Computed values

[hybrid DFT (HSE06)] monoclinic HfO2, complex of an yttrium-for-hafnium substitution and a titanium-for-hafnium substitution, charge 0, spin 1/2, about C1 symmetry, nucleus: Ti with 6 O at 1.84 to 2.15 Å, part of the defect, 2.79 Å from the atom with the most spin (remark: not checked against measurements; a lower, rearranged state exists): quadrupole coupling eQVzz/h of ⁴⁷Ti = -16.1 MHz, field-gradient asymmetry η = 0.77